Calculated properties

Formula	Theory	Remark	log10 of an upper bound on the high-pressure rate constant in s⁻¹ at 200 °C	log10 of an upper bound on the high-pressure rate constant in s⁻¹ at 300 °C	log10 of an upper bound on the high-pressure rate constant in s⁻¹ at 400 °C
the gas-phase reaction GaCl2(OtBu) → GaCl2 + OtBu	a collision-limit estimate on PBE0-D3(BJ)	not checked against measurements	-18.4	-11.8	-7.1